Computed values

crystal & theory & remark & 0 K thermochemical limit for the reaction [eV] \\
\hline
the gas-phase ion-pair formation e⁻ + RhOF2 → RhOF⁺ + F⁻ + e⁻ & B2GP-PLYP-D3(BJ)//ωB97X-D3(BJ) & not checked against measurements; spin-contaminated & 10.50 \\